Task: estimate the DFT (PBEsol) result for Ag₃PtY₄ (space group Im3̄m).
Answer: total magnetic moment per atom 0.00 μB per atom

Task: estimate the r2SCAN meta-GGA result for B₅Os₃Pr₂ (space group C2) (remark: 4f moments left out).
Answer: total magnetic moment per atom 0.00 μB per atom

Task: estimate the r2SCAN+rVV10 result for CsSb (space group I4/mmm).
Answer: total magnetic moment per atom 0.00 μB per atom

Task: estimate the r2SCAN+rVV10 result for Hg3S2I2 (space group Imma).
Answer: total magnetic moment per atom 0.00 μB per atom

Task: estimate the r2SCAN meta-GGA result for S₂Th (space group Fm3̄m).
Answer: total magnetic moment per atom 0.00 μB per atom

Task: estimate the r2SCAN meta-GGA result for BaAu2 (space group P6/mmm).
Answer: total magnetic moment per atom 0.00 μB per atom

Task: estimate the r2SCAN+rVV10 result for HKTe (space group R3m).
Answer: total magnetic moment per atom 0.00 μB per atom

Task: estimate the r2SCAN meta-GGA result for Ac2BeSnO6 (space group R-3).
Answer: total magnetic moment per atom 0.00 μB per atom